First-principles data

formula; symmetry; case; method; work function [eV]
B2 RuAl (110); Pm3̄m, cubic; -; DFT (r2SCAN); 4.8
W3Tc; Fm-3m; (110) surface; DFT (r2SCAN); 4.9
YAlSi; P63/mmc; (11-20) surface; DFT (r2SCAN); 4.1
IrTe₃ (102); P2₁/c, monoclinic; -; r2SCAN+rVV10; 4.8
TiNb2; P-3m1; (10-12) surface; r2SCAN+rVV10; 3.6
Ti₂Ru₄BeSi (102); I4₁/amd, tetragonal; -; DFT (r2SCAN); 4.6
FeB-type MnB; Pnma; (210) surface; DFT (r2SCAN); 4.9
Ti₅In₃ (101̄0); P6₃/mcm, hexagonal; -; DFT (r2SCAN); 4.2